| Formula | Space group | Case | Method | Result |
|---|---|---|---|---|
| CuCdGaS3 | Cm | (010) surface | r²SCAN | surface energy per unit area 0.4 J/m2 |
| AcSnGe | I41md, No. 109 | - | r²SCAN | K0 56 GPa |
| Hf4C3O | Pm-3m, No. 221 | - | r²SCAN | net magnetization 0.0 μB/atom |
| Th2Cu3Ag | P6/mmm, No. 191 | neutral vacancy on the copper sublattice, Cu-rich | r²SCAN | E_form 1.2 eV |
| Rb5Ti12N18 | P2/m, No. 10 | - | r²SCAN | density 4.72 g/cc; decomposition energy (negative if stable) 29 meV/atom; atomisation energy per atom 5.55 eV per atom; total density of states (TDOS) at EF 0.25 per eV per atom |
| Ni2Pt | P2/m, No. 10 | - | r²SCAN | density 13.89 g/cc; decomposition energy (negative if stable) 12 meV/atom; atomisation energy per atom 5.09 eV per atom; total density of states (TDOS) at EF 0.77 per eV per atom |
| MgHf2O5 | Cmcm, No. 63 | - | r²SCAN | density 7.25 g/cc; decomposition energy (negative if stable) 47 meV/atom; atomisation energy per atom 7.16 eV per atom |
| YZr15O12N13 | R3, No. 146 | (10-11) face | r²SCAN | surface energy per unit area 1.5 J/m2 |
| MgFeIr3Be | P3m1, No. 156 | - | r²SCAN | volume per atom 13 Å³ per atom |
| Ta18N17 | P-6m2, No. 187 | - | r²SCAN | E_f -1.2 eV per atom |
| RbSm3Hf4Sb2Te2O24 | P-3 | - | r²SCAN | G 45 GPa; modulus of elasticity in tension 115 GPa |
| Cs2ScTiO3N | P21/m, No. 11 | - | HSE | computed bandgap energy 3.1 eV |